- S at the Σ3 (111)[1-10] symmetric tilt grain boundary in bcc W, interstitial, 1.44 solute atoms per nm²: r2SCAN meta-GGA shortest sulfur-tungsten distance 2.25 Å, Bader charge of the S solute -1.25 e, normal expansion relative to the clean grain boundary 0.12 Å